Computed values

CoAl, (110) film, about 8 Å thick | DFT-PBEsol | density of electronic states g(E) within roughly 0.2 eV on either side of the Fermi level: 0.718 states/eV per atom
PrOCl [P4/nmm] | DFT (LDA) | density of electronic states g(E) within roughly 0.2 eV on either side of the Fermi level: 3.366 states/eV per atom | DOS spin polarization near E_F: 100 % | maximum local spin moment: 1.899 μ_B
orthorhombic HfO4W(010) surface [Cmmm, No. 65], film thickness 13.9 Å | DFT-PBE | density of electronic states g(E) within roughly 0.2 eV on either side of the Fermi level: 0.723 states/eV per atom
Ti4NbN5 [Immm], (001) surface, 15.0 Å film | DFT (LDA) | density of electronic states g(E) within roughly 0.2 eV on either side of the Fermi level: 0.419 states/eV per atom
NiW [P4/mmm], (110) surface, 7.5 Å film | DFT-PBE | density of electronic states g(E) within roughly 0.2 eV on either side of the Fermi level: 0.913 states/eV per atom
orthorhombic AuPdSn8(010) surface [C222, No. 21], film thickness 11.6 Å | DFT-PBE (remark: doubtful) | density of electronic states g(E) within roughly 0.2 eV on either side of the Fermi level: 0.448 states/eV per atom
tetragonal NiSi4Ti(101) surface [P4/mmm, No. 123], film thickness 12.6 Å | DFT (r2SCAN) | density of electronic states g(E) within roughly 0.2 eV on either side of the Fermi level: 0.444 states/eV per atom
rock-salt LaSe(001) surface [Fm-3m, No. 225], film thickness 15.3 Å | DFT-PBEsol | density of electronic states g(E) within roughly 0.2 eV on either side of the Fermi level: 0.553 states/eV per atom